With r²SCAN+rVV10, we obtain for the reaction O-H* + HfCl4 → O-HfCl3* + HCl (first ligand exchange) on α-quartz SiO2(10-10) with 7.6 vicinal silanols per nm² (1.31 nm² cell) a H-Cl distance at the transition state (a bond that the reaction forms) of 1.30 Å, a Hf-O distance at the transition state (a bond that the reaction forms) of 1.94 Å, a O-H distance at the transition state (a bond that the reaction breaks) of 2.60 Å, a Hf-Cl distance at the transition state (a bond that the reaction breaks) of 3.03 Å and a lower bound on the transition state's imaginary frequency of 180 cm-1.